Na4CdAs2 in R-3m
functional: DFT-PBEsol
B_0: 22 GPa

MgZn6Te7 in R3m
functional: DFT-PBEsol
conduction-band effective mass: 0.09 mₑ

SnIn2Se4 in R3m, R3m order with 30% unlike pairs
functional: PET-MAD-S 1.6 (machine-learned potential)
remark: doubtful: it includes the strain energy of another functional's geometry
enthalpy of formation: -0.58 eV/atom

Zr3TiSe8 in Cmmm
functional: r²SCAN+rVV10
remark: doubtful: the gap is so narrow that the bands may be crossed or inverted
theoretical direct gap E_g,dir: 0.189 eV

Mg2Cd3Se3Te2 in R3m
functional: DFT-r2SCAN
enthalpy of formation: -0.91 eV/atom

Sn2ZrS4Te2 in P-3m1
functional: rev-vdW-DF2
density of states N(E) averaged over approximately E_F ± 0.2 eV: 0.387 states/eV per atom

MnRh2Pt6 in C2/m
functional: HISS
remark: not the ground state
theoretical energy band gap: 0.00 eV

ScHf3C2Te2 in P3m1
functional: PET-MAD-S 1.6 (machine-learned potential)
mean atomic volume: 17.6 Å3/atom

B11 TiAu in P4/nmm, -2% biaxial strain in the (001) plane
functional: DFT-PBEsol
remark: doubtful
strain energy E_s: 7.159 meV atom⁻¹

Pb3CdSe4 in Amm2, at 2 GPa
functional: r²SCAN+rVV10
mean atomic volume: 26.2 Å3/atom

Nb2AlC MAX phase in P63/mmc
functional: DFT (LDA)
remark: doubtful: it includes the strain energy of another functional's geometry
enthalpy of formation: -0.60 eV/atom

MgCdS2 in P4/mmm, at 3 GPa
functional: DFT-r2SCAN
theoretical direct gap E_g,dir: 2.151 eV